SnMg$_2$SiN$_4$ [I$\bar{4}$2m, no. 121]
functional: PBEsol+D3(BJ)
remark: doubtful: it includes the strain energy of another functional's geometry
E$_{form}$: -0.88 eV atom⁻¹